* Ce2PdS4 in Fdd2: r2SCAN a-axis electron effective mass 16 m₀, electron effective mass along the c axis 24 m₀, electron effective mass along b 30 m₀
* La2GaSbO7 in Imma: r2SCAN a-axis electron effective mass 0.36 m₀, electron effective mass along the c axis 0.38 m₀, electron effective mass along b 0.39 m₀
* Na5AlO4 in Pbca: r2SCAN electron effective mass along the c axis 0.42 m₀, electron effective mass along b 0.43 m₀, a-axis electron effective mass 0.43 m₀
* SrRuF6 in R-3m: r2SCAN effective mass of electrons in the (001) plane 29 m₀, electron effective mass along the c axis 18 m₀
* Ni5V(PO4)6 in R3: r2SCAN+U effective mass of electrons in the (001) plane 7.5 m₀
* TlPbSbCl6 in P-31c: r2SCAN+rVV10 effective mass of electrons in the (001) plane 0.63 m₀, electron effective mass along the c axis 1.1 m₀
* Sc2AlMoO6 in R3: r2SCAN+U effective mass of electrons in the (001) plane 3.9 m₀, electron effective mass along the c axis 5.0 m₀
* BaCuSbSe3 in Pbam: r2SCAN+rVV10 electron effective mass along the c axis 0.29 m₀, electron effective mass along b 0.42 m₀, a-axis electron effective mass 1.2 m₀
* FrPu2Cl6 in C2/m: r2SCAN+rVV10 electron effective mass along b 10 m₀, a-axis electron effective mass 27 m₀
* AgCuP2S6 in C2/c: r2SCAN effective mass mn* for electrons 2° away from the c axis 1.0 m₀, conduction-band effective mass 2° off the bc-plane normal 2.0 m₀, electron effective mass along b 2.8 m₀
* Na5AuO2Se in P4/mmm: r2SCAN effective mass of electrons in the (001) plane 0.65 m₀, electron effective mass along the c axis 2.4 m₀
* AuNb(PO4)2 in C2/m: r2SCAN electron effective mass along b 0.80 m₀, effective mass mn* for electrons 2° away from the a axis 1.2 m₀, electron effective mass me* at 2° from the (001) normal 29 m₀
* Cr7(PO4)6 in P-1: r2SCAN+U effective electron mass at 19° to the [111] direction 3.5 m₀, effective electron mass at 11° to the [1−1−1] direction 6.0 m₀
* NaTl4Cl5 in C2/m: r2SCAN+rVV10 electron effective mass along b 0.34 m₀, effective electron mass at 14° to the [10−1] direction 0.43 m₀, effective electron mass at 6° to the [101] direction 0.50 m₀
* Cs2SrPa2S7 in I4/mmm: r2SCAN+rVV10 effective mass of electrons in the (001) plane 3.0 m₀
* Cu2(OH)3Cl in C2/m: r2SCAN electron effective mass along b 1.3 m₀, a-axis electron effective mass 3.4 m₀, effective mass of electrons along the ab-plane normal 8.0 m₀
* AgMgVCl6 in P-31c: r2SCAN+U effective mass of electrons in the (001) plane 19 m₀, electron effective mass along the c axis 14 m₀
* Ac2GeI2 in R-3m: r2SCAN+rVV10 effective mass of electrons in the (001) plane 0.32 m₀
* Na2Mo2O7 in Cmce: r2SCAN a-axis electron effective mass 0.76 m₀
* NiFe(PO4)2 in R3: r2SCAN+U effective mass of electrons in the (001) plane 1.9 m₀
* Pr2NiZrO6 in P21/c: r2SCAN+U effective electron mass at 25° to the [101] direction 4.0 m₀, electron effective mass along b 5.4 m₀, effective electron mass at 10° to the [10−1] direction 13 m₀
* PbCdMn2Br8 in P2/m: r2SCAN+U+rVV10 conduction-band effective mass 14° off the bc-plane normal 0.60 m₀, electron effective mass along b 0.88 m₀, effective mass mn* for electrons 14° away from the c axis 1.1 m₀
* CaMn2O6 in C2/m: r2SCAN+U electron effective mass along b 4.7 m₀, conduction-band effective mass 6° off the bc-plane normal 5.0 m₀, effective mass mn* for electrons 6° away from the c axis 23 m₀
* Tl4HoTm3S8 in R-3m: r2SCAN+rVV10 effective mass of electrons in the (001) plane 1.0 m₀, electron effective mass along the c axis 0.64 m₀